Calculated properties

InGaZnO4 (P2/m), Mn on Ga's site, Ga and Zn ordered in rows, charge -1, spin 5/2, about Cs symmetry, nucleus: O with 1 Ga at 1.84 Å, 2 Zn at 1.94 to 2.19 Å and 1 Mn at 2.07 Å, 2.07 Å from the atom with the most spin, mean of 2 alike by PBEsol on HSE06 geometries => ¹⁷O A_iso -9.46 MHz, uniaxial hyperfine constant b of the oxygen-17 nucleus (A∥ = a + 2b) -0.84 MHz, ¹⁷O NQCC -3.22 MHz, net unpaired spin inside the atomic Voronoi polyhedron 0.084 electrons
ordered Hf0.5Zr0.5O2 (Pc, No. 7), complex of gallium replacing hafnium and aluminum replacing zirconium (Ga_{Hf}–Al_{Zr}), polar orthorhombic phase, Hf and Zr in alternate (001) planes, charge -1, spin 1/2, about C1 symmetry, nucleus: O with 1 Al at 1.98 Å, 1 Zr at 2.02 Å and 1 Hf at 2.10 Å, 2.52 Å from the atom with the most spin by PBEsol on HSE06 geometries (remark: this charge is never the stable one) => ¹⁷O A_iso -9.94 MHz, uniaxial hyperfine constant b of the oxygen-17 nucleus (A∥ = a + 2b) -16.9 MHz, ¹⁷O NQCC -1.37 MHz, net unpaired spin inside the atomic Voronoi polyhedron 0.107 electrons
β-Ga2O3 (C2/m, No. 12), platinum replacing gallium (Pt_{Ga}), charge 0, spin 1/2, on the Ga site with 6 O at a mean 2.00 Å, about C1 symmetry, nucleus: O with 3 Ga at 1.84 to 2.01 Å and 1 Pt at 2.29 Å, 2.29 Å from the atom with the most spin by DD-PBE0 on HSE06 geometries => ¹⁷O A_iso -97.7 MHz, uniaxial hyperfine constant b of the oxygen-17 nucleus (A∥ = a + 2b) -21.5 MHz, ¹⁷O NQCC -2.52 MHz, net unpaired spin inside the atomic Voronoi polyhedron 0.132 electrons
alpha-Al2O3 (R-3c), Ca on Al's site next to interstitial H, charge -1, spin 1/2, about C1 symmetry, nucleus: O with 4 Al at 1.86 to 1.98 Å and 1 H at 2.06 Å, 2.06 Å from the atom with the most spin, the lower in isotropic coupling's size of 2 such by HSE06 hybrid DFT (remark: this charge is never the stable one) => ¹⁷O A_iso -36.9 MHz, uniaxial hyperfine constant b of the oxygen-17 nucleus (A∥ = a + 2b) -8.86 MHz, ¹⁷O NQCC 2.37 MHz, nuclear quadrupole coupling asymmetry η 0.51, net unpaired spin inside the atomic Voronoi polyhedron 0.048 electrons, PAW-sphere s spin population of the atom 0.004 electrons
rutile TiO2, osmium replacing titanium (Os_{Ti}), charge -1, spin 1/2, about C2h symmetry, nucleus: O with 2 Ti at 1.89 to 1.95 Å and 1 Os at 2.02 Å, 2.02 Å from the atom with the most spin, mean of 2 alike by HSE06 hybrid DFT => ¹⁷O A_iso -1.54 MHz, uniaxial hyperfine constant b of the oxygen-17 nucleus (A∥ = a + 2b) -5.87 MHz, ¹⁷O NQCC -3.52 MHz, nuclear quadrupole coupling asymmetry η 0.55, net unpaired spin inside the atomic Voronoi polyhedron 0.042 electrons, p-orbital spin population in the atom's PAW sphere 0.022 electrons
tetragonal SrTiO3, osmium replacing titanium (Os_{Ti}), charge +1, spin 3/2, about C1 symmetry, nucleus: O with 1 Os at 1.93 Å, 1 Ti at 2.05 Å and 2 Sr at 2.66 to 2.76 Å, 1.93 Å from the atom with the most spin, mean of 2 alike by HSE06 hybrid DFT (remark: some of the distortion may be the host's own) => ¹⁷O A_iso -3.00 MHz, uniaxial hyperfine constant b of the oxygen-17 nucleus (A∥ = a + 2b) 4.42 MHz, ¹⁷O NQCC -4.16 MHz, nuclear quadrupole coupling asymmetry η 0.03, net unpaired spin inside the atomic Voronoi polyhedron 0.160 electrons, PAW-sphere s spin population of the atom 0.002 electrons
monoclinic HfO2, complex of a copper interstitial defect and tin replacing hafnium (Cu_{i}–Sn_{Hf}), charge +2, spin 1/2, about C1 symmetry, nucleus: O with 1 Cu at 1.91 Å, 2 Hf at 2.15 to 2.21 Å and 1 Sn at 2.17 Å, 1.91 Å from the atom with the most spin by HSE06 hybrid DFT => ¹⁷O A_iso -32.4 MHz, uniaxial hyperfine constant b of the oxygen-17 nucleus (A∥ = a + 2b) -16.6 MHz, net unpaired spin inside the atomic Voronoi polyhedron 0.090 electrons, PAW-sphere s spin population of the atom 0.004 electrons, p-orbital spin population in the atom's PAW sphere 0.077 electrons
HfSiO4 (I41/amd), Co on Hf's site, charge +1, spin 3, about C1 symmetry, nucleus: O with 1 Si at 1.64 Å, 1 Co at 1.93 Å and 1 Hf at 2.28 Å, 1.93 Å from the atom with the most spin by PBEsol on HSE06 geometries (remark: a lower, rearranged state exists; the ground state is unsure) => ¹⁷O A_iso -16.4 MHz, uniaxial hyperfine constant b of the oxygen-17 nucleus (A∥ = a + 2b) -1.41 MHz, ¹⁷O NQCC -3.62 MHz, net unpaired spin inside the atomic Voronoi polyhedron 0.213 electrons
cubic Y2O3 (Ia-3), Ge on Y's site next to N on O's site, charge -1, spin 1/2, on the Y site with 6 O at a mean 2.28 Å, about C1 symmetry, nucleus: O with 1 Ge at 1.91 Å and 3 Y at 2.32 to 2.40 Å, 1.91 Å from the atom with the most spin by DD-PBE0 on HSE06 geometries (remark: this charge is never the stable one) => ¹⁷O A_iso -59.9 MHz, uniaxial hyperfine constant b of the oxygen-17 nucleus (A∥ = a + 2b) -12.6 MHz, ¹⁷O NQCC -4.12 MHz, net unpaired spin inside the atomic Voronoi polyhedron 0.078 electrons
m-ZrO2, cobalt replacing zirconium (Co_{Zr}), charge +1, spin 2, about C1 symmetry, nucleus: O with 1 Co at 1.94 Å and 3 Zr at 2.23 to 2.35 Å, 1.94 Å from the atom with the most spin by DD-PBE0 on HSE06 geometries (remark: a lower, rearranged state exists; the ground state is unsure) => ¹⁷O A_iso -3.67 MHz, uniaxial hyperfine constant b of the oxygen-17 nucleus (A∥ = a + 2b) 1.50 MHz, ¹⁷O NQCC -4.68 MHz, net unpaired spin inside the atomic Voronoi polyhedron 0.033 electrons
zircon (ZrSiO4), complex of a hydrogen interstitial defect and fluorine replacing oxygen (H_{i}–F_{O}), charge -1, spin 1/2, about C1 symmetry, nucleus: O with 1 Si at 1.61 Å and 2 Zr at 2.19 Å, 2.19 Å from the atom with the most spin, the higher in isotropic coupling's size of 2 such by PBEsol on HSE06 geometries => ¹⁷O A_iso 3.47 MHz, uniaxial hyperfine constant b of the oxygen-17 nucleus (A∥ = a + 2b) -0.81 MHz, net unpaired spin inside the atomic Voronoi polyhedron 0.024 electrons
wurtzite ZnO (P63mc), Cu on Zn's site next to Na on Zn's site, charge 0, spin 1, about Cs symmetry, nucleus: O with 1 Cu at 1.84 Å, 2 Zn at 1.97 Å and 1 Na at 2.25 Å, 1.84 Å from the atom with the most spin by r2SCAN on HSE06 geometries (remark: in a test radical the isotropic part was over 25% off the all-electron value) => ¹⁷O A_iso -25.5 MHz, uniaxial hyperfine constant b of the oxygen-17 nucleus (A∥ = a + 2b) -16.7 MHz
α-quartz SiO2, tellurium replacing oxygen (Te_{O}), charge +1, spin 1/2, about C1 symmetry, nucleus: O with 2 Si at 1.62 to 1.63 Å, 3.13 Å from the atom with the most spin by PBEsol on HSE06 geometries => ¹⁷O A_iso -3.86 MHz, uniaxial hyperfine constant b of the oxygen-17 nucleus (A∥ = a + 2b) -3.17 MHz, ¹⁷O NQCC -5.30 MHz, net unpaired spin inside the atomic Voronoi polyhedron 0.025 electrons
A-type La2O3, copper replacing lanthanum (Cu_{La}), charge -1, spin 1/2, about Cs symmetry, nucleus: O with 1 Cu at 1.93 Å and 3 La at 2.37 to 2.49 Å, 1.93 Å from the atom with the most spin, mean of 2 alike by HSE06 hybrid DFT => ¹⁷O A_iso -31.7 MHz, uniaxial hyperfine constant b of the oxygen-17 nucleus (A∥ = a + 2b) -11.6 MHz, ¹⁷O NQCC -3.19 MHz, nuclear quadrupole coupling asymmetry η 0.39, net unpaired spin inside the atomic Voronoi polyhedron 0.065 electrons, PAW-sphere s spin population of the atom 0.004 electrons
magnesium oxide MgO, complex of titanium replacing magnesium and nitrogen replacing oxygen (Ti_{Mg}–N_{O}), charge +2, spin 1/2, about C2v symmetry, nucleus: O with 1 Ti at 2.01 Å and 5 Mg at 2.14 to 2.23 Å, 4.01 Å from the atom with the most spin by HSE06 hybrid DFT => ¹⁷O A_iso 2.17 MHz, uniaxial hyperfine constant b of the oxygen-17 nucleus (A∥ = a + 2b) 0.23 MHz, ¹⁷O NQCC -0.55 MHz, nuclear quadrupole coupling asymmetry η 0.10, net unpaired spin inside the atomic Voronoi polyhedron -0.002 electrons, p-orbital spin population in the atom's PAW sphere -0.002 electrons
α-quartz GeO2 (P3121, No. 152), complex of a hydrogen interstitial defect and a germanium vacancy (H_{i}–V_{Ge}), charge 0, spin 1/2, about C1 symmetry, nucleus: O with 1 Ge at 1.78 Å, with the most spin by HSE06 hybrid DFT => ¹⁷O A_iso -38.5 MHz, uniaxial hyperfine constant b of the oxygen-17 nucleus (A∥ = a + 2b) -138 MHz, ¹⁷O NQCC -14.8 MHz, nuclear quadrupole coupling asymmetry η 0.83, net unpaired spin inside the atomic Voronoi polyhedron 0.960 electrons, PAW-sphere s spin population of the atom 0.012 electrons
gallium arsenide GaAs, complex of tellurium replacing arsenic and oxygen replacing arsenic (Te_{As}–O_{As}), charge +1, spin 1/2, about C1 symmetry, nucleus: O with 3 Ga at 1.97 to 2.02 Å, part of the defect, 3.04 Å from the atom with the most spin by PBEsol on HSE06 geometries (remark: this charge is never the stable one) => ¹⁷O A_iso -156 MHz, uniaxial hyperfine constant b of the oxygen-17 nucleus (A∥ = a + 2b) -4.83 MHz, ¹⁷O NQCC 6.30 MHz, net unpaired spin inside the atomic Voronoi polyhedron 0.083 electrons